First-principles data

Compound  Space group  System  Method  Result
Zr4AlBi2N2  P6_3/mmc  -  r2SCAN  net magnetic moment 0.0 μB per atom
Cd4ZnBe3S8  Pc  Na at the Cd position  r²SCAN+rVV10, against HSE06's band edges  defect's deepest level, from the nearer band edge 0.45 eV; dopant acceptor level above the valence-band top 0.45 eV
La6Sc4Ga3Al2BO24  I-4  -  HSE06  volume 13 Å³ per atom
GaAlAs2  R3m  -  HSE06+D3  computed band gap 1.9 eV
Hf2TaO2N  Amm2  (120)-oriented surface  r2SCAN  surface energy 2.0 J/m²
α-lanthanum metaborate  -  -  r2SCAN  mean surface energy of the equilibrium shape 0.68 J/m²; share of the equilibrium shape on its main form of face 31 %; flatness of the equilibrium shape 1.22; elongation of the equilibrium shape 1.74; sphericity of the equilibrium shape 0.83; formation energy of a 5 nm particle -2.914 eV per atom
Mg3HgSe4  P-43m  -  r²SCAN+rVV10  net magnetic moment 0.0 μB per atom
NaNbTe2  P2_1/m  -  r²SCAN+rVV10  density 6.13 g/cm³; energy above competing phases 27 meV/atom; cohesive energy 3.97 eV/atom; states at Fermi level 0.27 per eV per atom
Li2Pt4GeSi  P4/mmm  -  r²SCAN+rVV10  net magnetic moment 0.0 μB per atom
Mg3Be8Al6Ge2N16  C2/m  -  a search for surface states (r²SCAN)  computed reach of empty surface states into the gap 0.04 eV; computed reach of filled surface states into the gap 0.00 eV; computed part of the gap that surface states fill 0.04 eV
AlB12C6N10  Amm2  -  r2SCAN  formation energy -0.9 eV per atom
Ta2VSe2S4  Cm  -  r²SCAN+rVV10  largest atomic moment 1.45 μB; magnetisation 0.00 T; lead of parallel spins over the best other order -33 meV per magnetic atom
Ag2InGaSe4  I-4  -  the study of doping limits (r²SCAN+rVV10, against HSE06's band edges)  n-type doping limit below the conduction-band bottom 0.12 eV; p-type doping limit above the valence-band top -0.01 eV; lower doping limit -0.01 eV
Ta8Pt2C7  P-3m1  -  PBEsol  bulk modulus 308 GPa
NaNi2SbAs2  P63/mmc  -  r2SCAN  net magnetic moment 0.0 μB per atom
Tl2InCr2NbSe8  C2/m  -  r2SCAN  volume 28 Å³ per atom